{"compound": "Y₃Zn₁₁", "space_group": "Immm", "system": "r2SCAN-relaxed structure, a < b < c", "method": "r²SCAN + spin-orbit coupling", "ρλ along the a axis at constant λ [×10⁻¹⁶ Ω m²]": 11.5, "(ρ₀λ)_b, constant mean free path [×10⁻¹⁶ Ω m²]": 21.1, "resistivity–mean free path product for transport along c, constant-λ approximation [×10⁻¹⁶ Ω m²]": 18.8, "resistivity × mean free path (constant MFP, based on direction-averaged conductivity) [×10⁻¹⁶ Ω m²]": 16.0}
{"compound": "fragmentation of adsorbed CHNH₂ into NH₂ and CH adspecies on Si-terminated TiSi₂(111), Strukturbericht C54", "method": "harmonic transition-state theory on RPBE//rev-vdW-DF2", "lg(k_fwd/s⁻¹) at 200 °C": 1.6, "lg(k_fwd/s⁻¹) at 300 °C": 3.6, "lg(k_fwd/s⁻¹) at 400 °C": 5.0, "log10 of the site-normalized backward rate constant in s⁻¹ at unit coverages, 300 °C": -4.1}